{"formula": "SrNi₃Al₂", "sg": "P6/mmm, hexagonal", "case": "Ge_Al, 1 in 12", "xc": "PET-OMat-S (machine-learned potential)", "substitutional energy [eV]": -0.1}